First-principles data

We ran HSE on Li2MoTe4 in No. 121 and found that its theoretical band gap is 0.57 eV.